Simulation summary

formula	space group	system	functional	remark	result
monoclinic ZrO2	#14	substitutional Os on the Zr site (Os_Zr), charge +2, spin 1, about C1 symmetry, nucleus: O with 1 Os at 1.98 Å and 2 Zr at 2.13 Å, 1.98 Å from the atom with the most spin	DD-PBE0 on HSE06 geometries	-	isotropic ¹⁷O HFCC -4.22 MHz; axial component of the ¹⁷O hyperfine tensor, (A∥ − A_iso)/2 -3.82 MHz; quadrupolar coupling constant χ of oxygen-17 -5.62 MHz; atomic spin population (Voronoi partitioning) 0.054 electrons
interstitial O at the Σ3 (111)[1-10] symmetric tilt grain boundary in CsCl-type RhAl	-	one solute atom per 0.61 nm²	DFT-PBEsol	not checked against measurements	most negative segregation energy from an interstitial site in bulk RhAl (negative if segregation is favoured) -1.07 eV
tetragonal (P42/nmc) ZrO2 with Se on 3.12% of the anion sites	-	variable-cell relaxation to zero stress, Zr32O62Se2 supercell	hybrid DFT (HSE06)	the same calculation in r2SCAN+rVV10 missed its lab check; the tetragonal cell is distorted, and is tetragonal only on average; the cell is held, and may deform if free	ε_r^S (static, mean) 32.2; lowest eigenvalue of the clamped static dielectric tensor 20.6; median principal value of the static relative permittivity tensor, constant strain 35.4; largest eigenvalue of the static dielectric tensor at fixed strain 40.7
Cu	#225	(100) cleavage with Ga replacing Cu atoms at the fracture plane, gallium sheet concentration 3.92/nm², equivalent to 1 in every 4 primitive planar cells, neutral supercell, split at an interlayer distance of 1.79 Å	DFT (r2SCAN)	-	unrelaxed separation energy at an opening displacement of 2.2 Å 2.936 J/m2; rigid separation energy in the large-separation limit 3.250 J/m2
low-density amorphous structure of InGaZnO4 at 5.53 grams per cubic centimetre	-	O atom (neighbours Ga at 1.83 Å (which has 4 O), Zn at 1.98 Å (4 O), Zn at 1.99 Å (4 O), In at 2.35 Å (6 O); 3.59 Å from the defect) at an O vacancy holding one H (charge 0; as H on metal; the missing O was bonded to 1 Ga and 2 Zn; nearest metals Zn at 1.6 Å, Zn at 1.8 Å, Ga at 2.2 Å, Zn at 3.3 Å and Ga at 3.3 Å)	HSE06 on r2SCAN geometries	not checked against measurements; a learned potential made the glass; this form is never the stable one in HSE06	contact hyperfine parameter for O-17 -46.7 MHz; oxygen-17 principal hyperfine parameter A of smallest magnitude -39.0 MHz; ¹⁷O hyperfine principal value (intermediate in magnitude) -39.3 MHz; largest-magnitude ¹⁷O A-tensor principal component -61.9 MHz
α-cristobalite SiO2(101) with 4.9 single silanols per nm²	-	band of the bend of OH bonded to Hf and Si (one mode per cell) at the reacting site after the step O-HfCl3* + Me2NNH2 → O-HfCl2(NHNMe2)* + HCl (earlier: HfCl4 binds at O-H and loses Cl as HCl), 1.6 nm² cell	r2SCAN+rVV10	not checked against measurements; the product may have lower forms	per-cell infrared absorption intensity for light polarized normal to the surface 0.1 km/mol
first transition state in the aqueous cleavage of the Mo-N bond of MoO2(OH)-NHMoO2OH (a cluster model of the oxidised surface of a nitride of Mo) by F⁻	-	3 further explicit waters, etchant at 1 mol/L, a path on which the metal first binds the new group; at this point: Mo-F forms and H transfer	B3LYP-D4/C-PCM	-	length of the Mo–N bond to the leaving group 2.066 angstrom; magnitude of the imaginary wavenumber 99 cm^-1; incipient Mo–F bond length 2.577 angstrom; bond angle between the attacking and departing groups 70 degrees
a free-standing (0001) film of 6 cation layers cut from hexagonal (P-3m1) La2O3	-	indexed on a 3.9 × 3.9 × 6.1 Å cell, 2×2 cell, bare, doped with 2 Sr for La and 1 O vacancy per 53 Å² cell, dopants in the middle layers	r2SCAN+rVV10	not checked against measurements	average bond-vector distortion on doping, cation layer 1 from the surface, two-face average 0.10 angstrom; average bond-vector distortion on doping, cation layer 2 from the surface, two-face average 0.16 angstrom; average bond-vector distortion on doping, cation layer 3 from the surface, two-face average 0.26 angstrom
the aqueous cleavage of the Si-O bond of Si(OH)2F-OSiH3 (a cluster model of SiO2) by two HF	-	3 further explicit waters, etchant at 1 mol/L, its parts already together, a second alternative to the lowest path found, associative path	LC-ωPBE-D3(BJ)/SMD//B3LYP-D4	this method missed its lab check	free energy of activation ΔG_act (25 °C, max. rise from reactants or any prior minimum) 55.3 kJ/mol
p(2×2) asymmetric-dimer reconstruction of clean Ge(100)	-	surface Ge atom (bonded to 2 Ge, and to C of the adsorbate; 0.6 Å below the adsorbate-free surface's top heavy atom) beside reacted CH2 (inserted into a surface Ge-Ge bond), at a coverage of 0.78/nm²	HSE06 ΔSCF on r2SCAN+rVV10 geometries	a 3p hole stands in for the 3d one; other products may be lower; less sure, as electrons probably drifted into a level that the hole pulls down	Ge 3d5/2 binding energy (referenced to the vacuum level of the adsorbate-free surface, calibrated to one measured line) 34.20 eV; Ge 3d5/2 binding energy shift relative to the substrate peak 0.38 eV
a-GaZnO (Ga:Zn = 1:1)	-	O atom (bonded to 3 Ga; 2.98 Å from the defect) at an O vacancy (charge 0; the missing O was bonded to 2 Ga and 1 Zn; nearest metals Ga at 1.4 Å, Zn at 1.8 Å, Ga at 2.0 Å, Zn at 3.1 Å and Zn at 3.2 Å)	HSE06 on r2SCAN geometries	such values missed their lab check; a learned potential made the glass	¹⁷O quadrupole coupling C_Q (eQV_zz/h) 6.17 MHz
Co	#225	freestanding [110]-oriented nanowire, 1.27 nm in diameter,, 30 atoms in one repeat length	DFT-PBEsol	-	mean change in bond length after relaxation, relative to the as-cut structure -1.0 %; max. NW cross-sectional width (nucleus to nucleus) 12.0 angstrom
a free-standing (010) film of 6 cation layers cut from polar orthorhombic (Pca21) ZrO2	-	polar axis c, 2×1 cell, bare, doped with 2 Gd for Zr and 1 O vacancy per 54 Å² cell, dopants in the outermost cation layer	one-shot HSE06 on r2SCAN+rVV10 orbitals and geometries	not checked against measurements	solution energy relative to bixbyite Gd2O3 and monoclinic ZrO2 0.011 eV per Gd
c-BN	-	defect pair of substitutional Si on the B site and substitutional Be on the B site (Si_B–Be_B), most stable configuration of each charge state	DFT (r2SCAN)	not checked against measurements	relaxation volume of the defect with charge 0 9.1 Å^3; (dE_f/dε_∥)_min over orientations, (001) biaxial strain, tension positive, q = 0 -359 meV/%; (dE_f/dε_∥)_max over orientations, (001) biaxial strain, tension positive, q = 0 -336 meV/%; strain sensitivity of the defect formation energy under [110] uniaxial tensile stress, signed minimum over orientations (q = 0) -188 meV/%; strain derivative of the defect formation energy for uniaxial stress along [110] (tensile strain positive), charge state 0, maximum over defect orientations -161 meV/%
NbB2	#191	O at a vacancy trap on the B sublattice, oxygen with 1 B in its first coordination shell	DFT (r2SCAN)	not checked against measurements; the real crystal is probably full of vacancies, unlike this ideal one	interstitial O–vacancy binding energy without zero-point correction (positive = attractive) 1.00 eV; interstitial O–vacancy binding energy including zero-point energy (positive = attractive) 1.04 eV
β-Si3N4	#176	defect pair of substitutional Ti on the Si site and substitutional B on the Si site (Ti_Si–B_Si), charge -1, atom: N with 1 B at 1.56 Å, 1 Si at 1.70 Å and 1 Ti at 1.85 Å, 1.6 Å from the defect	DFT (r2SCAN)	-	QTAIM atomic charge of N in the ground state -1.95 e; N Bader charge variation ΔQ with respect to the perfect lattice 0.36 e
a-GaZnO (Ga:Zn = 2:1)	-	Ga atom (bonded to 4 O at 1.83 to 1.89 Å) (the higher in coupling of 2 such), quenched structure 3, no defects	r2SCAN with semicore states	such values missed their lab check; a learned potential made the glass	NQCC C_Q for Ga-71 -11.4 MHz
silicon nitride wet-etch step in which aqueous HF with H3PO4 breaks the Si-N bond of the model cluster Si(NH2)3-NHSiH3	-	3 additional explicit water molecules, 1 M preassociated etchant, associative pathway	r2SCAN-D4/SMD//B3LYP-D4	this method missed its lab check; probably overstates the barrier, as another protonated group would leave first; a deeper minimum may come first, from which it would be higher; ωB97M-V's Si-N barriers are far below those from measured etch rates	free energy of activation ΔG_act (25 °C, max. rise from reactants or any prior minimum) 43.1 kJ/mol; common logarithm of the transition-state theory (TST) rate per bond per second with 1 molar pre-associated etchant at 25 °C 5.2
NbSi2	#180	Be diffusing by the vacancy mechanism, at a Si lattice site with a paired Si vacancy, rich limits bounded by the pure elements or by spontaneously forming vacancies, no competing compounds included	RPBE on r2SCAN geometries	the same calculation in r2SCAN missed its lab check; diffusion in real samples may be far faster	activation energy for diffusion including vacancy formation in the niobium-rich limit 2.41 eV; activation energy for diffusion including vacancy formation in the silicon-rich limit 3.20 eV
diamond cubic Si	#227	defect pair of a Se substitutional and a S substitutional (Se_Si–S_Si), charge +2, C3v symmetry, atom: the defect's S, with 3 Si as neighbours	DFT (r2SCAN)	-	Einstein frequency along the stiffest axis (all other atoms fixed) 305 cm^-1; Einstein wavenumber along the intermediate principal axis (all other atoms fixed) 302 cm^-1; lowest vibrational wavenumber from the single-atom partial Hessian (all other atoms frozen) 192 cm^-1; highest local vibrational mode (LVM) frequency with only this atom allowed to move (64-site supercell, single-k-point sampling) 310 cm^-1
Pca2₁ ZrO2 with 6.25% Y on cation sites and 3.12% H on anion sites	-	0 GPa, Zr30Y2O62H2 quasirandom supercell, single configuration	DFT (LDA)	not checked against measurements	⟨ε_∞⟩ 5.45
corundum (Al2O3)	-	defect pair of substitutional La on the Al site and substitutional Ga on the Al site (La_Al–Ga_Al), charge -1, spin 1/2, about C1 symmetry, nucleus: O with 3 Al at 1.79 to 1.91 Å and 1 Ga at 2.00 Å, 2.0 Å from the atom with the most spin	r2SCAN on HSE06 geometries	this charge is never the stable one; in a test radical the isotropic part was over 25% off the all-electron value	isotropic ¹⁷O HFCC -139 MHz; axial component of the ¹⁷O hyperfine tensor, (A∥ − A_iso)/2 -15.1 MHz
zinc-blende GaAs	-	defect pair of a Ga vacancy and antisite As on the Ga sublattice (V_Ga–As_Ga), charge 0, spin 1/2, about C1 symmetry, nucleus: As with 4 Ga at 2.46 to 2.48 Å, 4.06 Å from the atom with the most spin	r2SCAN on HSE06 geometries	probably depends on the cell's size	⁷⁵As NQCC 20.8 MHz; atomic spin population (Voronoi partitioning) 0.042 electrons
H⁺ release from aqueous [Pt(C2H4NO2)(H2O)2]⁺ to form dissolved [Pt(C2H4NO2)(OH)(H2O)]	-	ligand, in any protonation state: glycinate	DLPNO-CCSD(T)/CBS//B3LYP-D4 plus ωB97M-V/SMD solvation with no outer waters and a literature proton hydration energy	the same calculation in ωB97M-V/SMD missed its lab check; the method's mean absolute error on like measurements is 4.4 log units	pK_a at 25 °C 4.1